According to PBEsol, a neutral Pd-on-Mg antisite in MgY3Pd4 (P4/mmm) (32-atom cell) has an average DOS within approximately ±0.4 eV of the Fermi level of 0.512 states/eV per atom.
At the r2SCAN level, a substitutional vanadium impurity (14-fold site) in A15 Cr (on 1 of 32 sublattice sites) shows an average DOS within approximately ±0.4 eV of the Fermi level of 0.692 states/eV per atom.
According to r2SCAN, Sc_{Y} in YNiIn (P31m) (on 1 of 9 sublattice sites) has an average DOS within approximately ±0.4 eV of the Fermi level of 0.677 states/eV per atom.
At the r2SCAN level, Pb_{Ge} (next to 2 Ge, 4 Mo and 5 Ti) in Ti4Mo2Ge5 (C2/c) (on 1 of 20 sublattice sites) shows an average DOS within approximately ±0.4 eV of the Fermi level of 0.593 states/eV per atom.
At the r2SCAN level, Sc3AsS2 (P-3m1) shows an average DOS within approximately ±0.4 eV of the Fermi level of 0.435 states/eV per atom.
At the vdW-DF2 level, Ti3AlN2 MAX phase shows an average DOS within approximately ±0.4 eV of the Fermi level of 0.482 states/eV per atom.
According to vdW-DF2, TaNb5C3 (R3) has an average DOS within approximately ±0.4 eV of the Fermi level of 0.461 states/eV per atom.
According to PBEsol, v_{Mg}^0 (next to 1 Hf, 5 Mg and 8 Ni) in Mg3HfNi4 (P4/mmm) (32 atoms per supercell) has an average DOS within approximately ±0.4 eV of the Fermi level of 0.625 states/eV per atom.
According to PBEsol, a neutral Ge-on-Ag antisite (site 1 of 2) in Ag2GaGeTe4 (I-4) (32-atom cell) has an average DOS within approximately ±0.4 eV of the Fermi level of 0.329 states/eV per atom.
According to r2SCAN+rVV10, v_{Co}^0 (site 1 of 4) in ordered Ta0.5Nb0.5WCo4 (P3m1) (36 atoms per supercell) has an average DOS within approximately ±0.4 eV of the Fermi level of 1.042 states/eV per atom, a spin polarisation in the vicinity of the Fermi level of -28.49 %, a net spin magnetic moment per cell of 39.82 μ_B and a largest atomic spin magnetic moment of 1.752 μ_B.
At the PBEsol level, v_{Ti}^0 in KTiS2 (R3m) (28 atoms per supercell) shows an average DOS within approximately ±0.4 eV of the Fermi level of 0.385 states/eV per atom.
At the HSE06 level, Xe_{i}^0 in LaRu (P63/mmc) (32 atoms per supercell) (remark: doubtful) shows an average DOS within approximately ±0.4 eV of the Fermi level of 0.443 states/eV per atom.
At the r2SCAN+SOC level, Ti_{W} (site 2 of 2) in W3Cr2N5 (P-6m2) (on 1 of 12 sublattice sites) shows an average DOS within approximately ±0.4 eV of the Fermi level of 0.668 states/eV per atom.
At the AM05 level, Cu_{Rh}^0 (site 1 of 3) in Rh3Ni3Cu2Al8 (P4/mmm) (32 atoms per supercell) shows an average DOS within approximately ±0.4 eV of the Fermi level of 0.350 states/eV per atom.
At the r2SCAN+D3(BJ) level, As_{Te} (site 1 of 2) in ordered PtS0.75Se0.75Te0.5 (P1) (on 1 of 4 sublattice sites) shows an average DOS within approximately ±0.4 eV of the Fermi level of 0.269 states/eV per atom.
At the SG4 level, v_{Rh}^0 (site 1 of 4) in Y3Rh8Ga (Cm) (36 atoms per supercell) shows an average DOS within approximately ±0.4 eV of the Fermi level of 0.889 states/eV per atom.
According to PBEsol, Br_{Te} (site 1 of 3) in Hf5Te8 (C2/m) (on 1 of 16 sublattice sites) has an average DOS within approximately ±0.4 eV of the Fermi level of 0.487 states/eV per atom.
According to r2SCAN, Ta_{Sc} in ScZrCoZn (F-43m) (on 1 of 8 sublattice sites) has an average DOS within approximately ±0.4 eV of the Fermi level of 0.582 states/eV per atom, a spin polarisation in the vicinity of the Fermi level of 27.21 %, a net spin magnetic moment per cell of 5.974 μ_B and a largest atomic spin magnetic moment of 1.665 μ_B.
At the PBEsol level, Ta_{Mo}^0 in Ta2MoN3 (P-62m) (36 atoms per supercell) (remark: doubtful: the cell isn't fully relaxed) shows an average DOS within approximately ±0.4 eV of the Fermi level of 0.433 states/eV per atom.
At the r2SCAN level, Lu4AlGa3C4 (Cm) shows an average DOS within approximately ±0.4 eV of the Fermi level of 0.113 states/eV per atom, a Voigt–Reuss–Hill shear modulus of 88.71 GPa, an E_VRH of 211.7 GPa, a mixing enthalpy with respect to Cmcm LuAlC and Cmcm LuGaC of -1.710 meV atom⁻¹, a Hill-averaged Poisson ratio of 0.193 and a longitudinal sound velocity v_l (polycrystalline) of 5.082 km s⁻¹.
According to PBEsol, a neutral Au interstitial in YAu2Si2 (I4/mmm) (25-atom cell) has an average DOS within approximately ±0.4 eV of the Fermi level of 0.277 states/eV per atom.
At the PBEsol level, v_{Hf}^0 (site 2 of 3) in ordered Hf2.5Zr0.5CN2 (P-3m1) (36 atoms per supercell) shows an average DOS within approximately ±0.4 eV of the Fermi level of 0.226 states/eV per atom.
At the r2SCAN level, MnAu2Al (P63/mmc) shows an average DOS within approximately ±0.4 eV of the Fermi level of 0.254 states/eV per atom, a spin polarisation in the vicinity of the Fermi level of -2.27 % and a largest atomic spin magnetic moment of 4.422 μ_B.
According to OFR2, C_{B} in Zr3InB (Pm-3m) (x_C = 25%) has an average DOS within approximately ±0.4 eV of the Fermi level of 0.551 states/eV per atom.